DFT results

| Crystal | System | Functional | Remark | Result |
|---|---|---|---|---|
| amorphous 4:2:3 indium-gallium-zinc oxide | O atom (bonded to 3 In at 2.03 to 2.18 Å), non-defective cell, melt-quench realization 6 | r²SCAN | such values missed their lab check; a learned potential made the glass | ¹⁷O quadrupolar coupling constant C_Q 5.12 MHz; ηQ 0.38 |
| amorphous In2O3 | O atom (bonded to 3 In at 2.02 to 2.20 Å), defect-free, quenched sample 4 | LAK on r2SCAN geometries | such values missed their lab check; a learned potential made the glass | ¹⁷O quadrupolar coupling constant C_Q 5.17 MHz |
| amorphous 3:2:1 indium-gallium-zinc oxide | O atom (bonded to 3 In; 3.61 Å from the defect) at interstitial H (charge -1; as H on metal; nearest metals Zn at 1.8 Å, In at 1.9 Å, Ga at 2.9 Å, Zn at 3.1 Å and In at 3.1 Å) | LAK on r2SCAN geometries | such values missed their lab check; a learned potential made the glass; usually not the lowest form at this charge | ¹⁷O quadrupolar coupling constant C_Q 5.15 MHz |
| amorphous InGaZnO4 | O atom (bonded to 2 In, 1 Ga and 1 Zn; 3.75 Å from the defect) at an O vacancy (charge +2; the missing O was bonded to 1 Ga and 3 Zn; nearest metals Zn at 2.1 Å, Zn at 2.6 Å, Zn at 2.7 Å, Ga at 2.9 Å and In at 3.5 Å) | HSE06 on r2SCAN geometries | such values missed their lab check; a learned potential made the glass | ¹⁷O quadrupolar coupling constant C_Q 3.12 MHz |
| amorphous 1:1:4 indium-gallium-zinc oxide | O atom (bonded to 2 In and 1 Zn at 1.90 to 2.07 Å), non-defective cell, melt-quench realization 2 | r2SCAN with semicore states | such values missed their lab check; a learned potential made the glass | ¹⁷O quadrupolar coupling constant C_Q 4.50 MHz |
| amorphous 2:2:1 indium-gallium-zinc oxide | O atom (bonded to 2 Ga and 1 Zn; 3.84 Å from the defect) at interstitial H (charge +1; as a hydroxyl; nearest metals Ga at 2.4 Å, In at 2.6 Å, In at 2.7 Å, In at 3.0 Å and Ga at 3.3 Å) | LAK on r2SCAN geometries | such values missed their lab check; a learned potential made the glass; includes a lasting rearrangement of the glass | ¹⁷O quadrupolar coupling constant C_Q 5.11 MHz |
| amorphous In-Ga-Zn oxide (In:Ga:Zn = 1:4:1) | O atom (bonded to 1 In and 2 Ga at 1.86 to 2.11 Å) (the lower in coupling of 2 such), defect-free, quenched sample 1 | LAK on r2SCAN geometries | such values missed their lab check; a learned potential made the glass | ¹⁷O quadrupolar coupling constant C_Q 3.57 MHz |
| amorphous 1:3:2 indium-gallium-zinc oxide | O atom (bonded to 1 Ga and 3 Zn; 3.47 Å from the defect) at interstitial H (charge +1; as a hydroxyl; nearest metals Ga at 2.4 Å, Zn at 2.5 Å, Zn at 2.8 Å, Zn at 2.9 Å and Zn at 2.9 Å) | HSE06 on r2SCAN geometries | such values missed their lab check; a learned potential made the glass | ¹⁷O quadrupolar coupling constant C_Q -2.72 MHz |
| amorphous In-Ga-Zn oxide (In:Ga:Zn = 3:1:2) | O atom (bonded to 2 In, 1 Ga and 1 Zn; to 1 In, 1 Ga and 2 Zn without the defect; 2.93 Å from the defect) at an O vacancy (charge 0; the missing O was bonded to 2 In and 1 Ga; nearest metals In at 1.5 Å, In at 1.6 Å, Ga at 2.9 Å, Ga at 3.1 Å and In at 3.4 Å) | LAK on r2SCAN geometries | such values missed their lab check; a learned potential made the glass; it may ionize in a larger cell; includes a lasting rearrangement of the glass | ¹⁷O quadrupolar coupling constant C_Q -2.06 MHz |
| amorphous 5:1:3 indium-gallium-zinc oxide | O atom (bonded to 3 In and 1 Zn at 2.00 to 2.22 Å), non-defective cell, melt-quench realization 2 | HSE06 on r2SCAN geometries | such values missed their lab check; a learned potential made the glass; the sign means little, as η is near 1 | ¹⁷O quadrupolar coupling constant C_Q -2.47 MHz |
| amorphous 10:1:1 indium-gallium-zinc oxide | O atom (bonded to 2 In and 1 Ga; 3.16 Å from the defect) at an O vacancy holding one H (charge -1; as H on metal; the missing O was bonded to 3 In; nearest metals Ga at 1.6 Å, In at 2.1 Å, In at 2.1 Å, In at 2.2 Å and In at 3.9 Å) | LAK on r2SCAN geometries | such values missed their lab check; a learned potential made the glass; it may ionize in a larger cell; metals trap two of the electrons, and in HSE06 such forms are almost never as stable as charge +1 | ¹⁷O quadrupolar coupling constant C_Q 6.00 MHz |
| amorphous 3:1:1 indium-gallium-zinc oxide | O atom (bonded to 2 In, 1 Ga and 1 Zn at 1.90 to 2.35 Å), non-defective cell, melt-quench realization 2 | r2SCAN with semicore states | such values missed their lab check; a learned potential made the glass | ¹⁷O quadrupolar coupling constant C_Q 2.57 MHz |
| amorphous 2:1:3 indium-gallium-zinc oxide | O atom (bonded to 2 In and 2 Zn at 2.13 to 2.25 Å), non-defective cell, melt-quench realization 2 | r2SCAN with semicore states | such values missed their lab check; a learned potential made the glass | ¹⁷O quadrupolar coupling constant C_Q 3.04 MHz |
| amorphous In-Ga-Zn oxide (In:Ga:Zn = 2:1:2) | O atom (bonded to 3 In; 3.63 Å from the defect) at an O vacancy holding two H (charge 0; as two H on metals; the missing O was bonded to 1 In, 1 Ga and 2 Zn; nearest metals Zn at 2.0 Å, Zn at 2.0 Å, Ga at 2.5 Å, In at 2.8 Å and Zn at 3.1 Å) | HSE06 on r2SCAN geometries | such values missed their lab check; a learned potential made the glass; includes a lasting rearrangement of the glass | ¹⁷O quadrupolar coupling constant C_Q 5.03 MHz |
| amorphous In-Zn oxide (In:Zn = 1:1) | O atom (bonded to 2 In and 1 Zn; 2.89 Å from the defect) at interstitial H (charge -1; as a hydroxyl; nearest metals Zn at 2.4 Å, Zn at 2.5 Å, In at 2.5 Å, In at 2.6 Å and In at 2.7 Å) | LAK on r2SCAN geometries | such values missed their lab check; a learned potential made the glass; it may ionize in a larger cell; metals trap two of the electrons, and in HSE06 such forms are almost never as stable as charge +1; includes a lasting rearrangement of the glass | ¹⁷O quadrupolar coupling constant C_Q 3.71 MHz |
| amorphous 1:2:1 indium-gallium-zinc oxide | O atom (bonded to 2 In, 1 Ga and 1 Zn; 3.48 Å from the defect) at interstitial H (charge +1; as a hydroxyl; nearest metals Zn at 2.3 Å, Ga at 2.5 Å, In at 2.7 Å, Zn at 2.8 Å and Ga at 3.0 Å) | LAK on r2SCAN geometries | such values missed their lab check; a learned potential made the glass; includes a lasting rearrangement of the glass | ¹⁷O quadrupolar coupling constant C_Q 1.32 MHz |
| amorphous In-Ga-Zn oxide (In:Ga:Zn = 5:1:6) | O atom (bonded to 1 In and 3 Zn at 1.93 to 2.08 Å), defect-free, quenched sample 4 | LAK on r2SCAN geometries | such values missed their lab check; a learned potential made the glass | ¹⁷O quadrupolar coupling constant C_Q -2.46 MHz |
| amorphous Ga2O3 | O atom (bonded to 4 Ga; 3.26 Å from the defect) at an O vacancy (charge 0; the missing O was bonded to 2 Ga; nearest metals Ga at 1.3 Å, Ga at 1.6 Å, Ga at 3.0 Å, Ga at 3.5 Å and Ga at 3.7 Å) | HSE06 on r2SCAN geometries | such values missed their lab check; a learned potential made the glass; includes a lasting rearrangement of the glass | ¹⁷O quadrupolar coupling constant C_Q -4.49 MHz |
| amorphous Ga-Zn-O with Ga:Zn = 1:1 | O atom (bonded to 2 Ga and 1 Zn at 1.81 to 1.99 Å), non-defective cell, melt-quench realization 2 | r²SCAN | such values missed their lab check; a learned potential made the glass | ¹⁷O quadrupolar coupling constant C_Q 6.07 MHz; ηQ 0.35 |
| amorphous In-Ga-O with In:Ga = 3:1 | O atom (bonded to 3 In; 2.87 Å from the defect) at interstitial H (charge +1; as a hydroxyl; nearest metals In at 2.5 Å, In at 2.7 Å, In at 2.7 Å, In at 2.9 Å and In at 3.0 Å) | r²SCAN | such values missed their lab check; a learned potential made the glass; includes a lasting rearrangement of the glass | ¹⁷O quadrupolar coupling constant C_Q 5.66 MHz; ηQ 0.42 |
| amorphous In-Zn-O with In:Zn = 1:2 | O atom (bonded to 2 In and 2 Zn; 3.49 Å from the defect) at interstitial H (charge -1; as H on metal; nearest metals Zn at 1.6 Å, Zn at 1.8 Å, Zn at 2.3 Å, Zn at 3.1 Å and In at 3.3 Å) | LAK on r2SCAN geometries | such values missed their lab check; a learned potential made the glass; usually not the lowest form at this charge; includes a lasting rearrangement of the glass | ¹⁷O quadrupolar coupling constant C_Q -2.25 MHz |
| amorphous 4:1:1 indium-gallium-zinc oxide | O atom (bonded to 2 In and 2 Zn; 3.72 Å from the defect) at interstitial H (charge +1; as a hydroxyl; nearest metals In at 2.6 Å, Zn at 2.6 Å, In at 2.7 Å, In at 2.8 Å and Ga at 3.2 Å) | HSE06 on r2SCAN geometries | such values missed their lab check; a learned potential made the glass | ¹⁷O quadrupolar coupling constant C_Q -2.03 MHz |
| amorphous Ga-Zn oxide (Ga:Zn = 2:1) | O atom (bonded to 1 Ga and 2 Zn; 3.17 Å from the defect) at an O vacancy holding one H (charge -1; as H on metal; the missing O was bonded to 3 Ga; nearest metals Ga at 1.9 Å, Ga at 1.9 Å, Ga at 2.3 Å, Zn at 3.2 Å and Ga at 3.3 Å) | HSE06 on r2SCAN geometries | such values missed their lab check; a learned potential made the glass; metals trap two of the electrons, and in HSE06 such forms are almost never as stable as charge +1 | ¹⁷O quadrupolar coupling constant C_Q -4.17 MHz |
| amorphous 2:1:1 indium-gallium-zinc oxide | O atom (bonded to 3 In and 1 Zn; 2.94 Å from the defect) at an O vacancy holding one H (charge -1; as H on metal; the missing O was bonded to 3 In and 1 Zn; nearest metals In at 2.0 Å, In at 2.1 Å, Zn at 2.3 Å, In at 2.5 Å and Zn at 3.3 Å) | r²SCAN | such values missed their lab check; a learned potential made the glass; it may ionize in a larger cell; metals trap two of the electrons, and in HSE06 such forms are almost never as stable as charge +1; includes a lasting rearrangement of the glass | ¹⁷O quadrupolar coupling constant C_Q -2.17 MHz; ηQ 0.77 |